{"formula": "Pu2C3-type Th2C3", "xc": "r2SCAN", "interband ε2 at 0.5 eV": 57, "interband ε2 at 0.75 eV": 30, "interband ε2 at 1 eV": 33, "interband ε2 at 1.25 eV": 28, "interband ε2 at 1.5 eV": 14, "interband ε2 at 2 eV": 14}